Compound; Case; Method; m(O(CH3)) within the atomic spheres at t = 7.94 fs [μB]; m(O(CH3)) within the atomic spheres at t = 18.71 fs [μB]; m(O(CH3)) within the atomic spheres at t = 32.19 fs [μB]; m(O(CH3)) within the atomic spheres at t = 54.69 fs [μB]; m(O(CH3)) within the atomic spheres at t = 89.19 fs [μB]; m(O(CH3)) within the atomic spheres at t = 132.69 fs [μB]
α-cristobalite SiO2(101) with 4.9 OCH3 per nm²; recoil ejection of O(CH3) from the surface, kick along the outward normal to the group O(CH3) as a whole, which has 1 O-Si bond to the surface and whose O lies 1.83 Å below the highest atom, 1.63 nm² cell at 0 K, one trajectory after a recoil of 7.224 eV; r²SCAN molecular dynamics; 0.00; 0.00; 0.00; 0.57; 0.72; 0.76